{"compound": "Pt2PdGe4", "space_group": "R-3m", "system": "(11-20) surface, 9.9 Å film", "method": "PET-MAD-S 1.6 (machine-learned potential)", "surface energy [J/m²]": 1.02}
{"compound": "PtV2S6", "system": "W substituting for V in a sheet, 1 in 6", "method": "GGA-PBEsol", "density of states within about 0.4 eV of the Fermi level [states/eV per atom]": 0.274}